* oxygen interstitial close to the amorphous ZrO₂/amorphous Al₂O₃ interface, distance to interface 1 = 5.3 Å, in a-ZrO₂, CN(Zr) = 3 at q = +2, CN(Zr) = 3 at q = -2: HISS (remark: one site in one model; shallow levels aren't counted; the defect moves or rebonds away from this site; its depth differs with its charge) energetically favored charge state with the Fermi level at the top of the valence band of amorphous ZrO₂ 2 e, stable charge q with the Fermi energy at the amorphous ZrO₂ conduction-band edge -2 e